amorphous InGaZnO$_{4}$ generated with a cooling rate of 3 K/ps, O atom (bonded to 2 In and 1 Ga; 3.25 Å from the defect) at an O vacancy holding one H (charge +1; as H on metal; the missing O was bonded to 2 In and 1 Zn; nearest metals Zn at 1.8 Å, In at 2.1 Å, In at 2.1 Å, Ga at 3.3 Å and Zn at 3.5 Å) by HSE06 on r²SCAN geometries (remark: such values missed their lab check; a learned potential made the glass) -> quadrupole coupling C_Q of ¹⁷O 5.89 MHz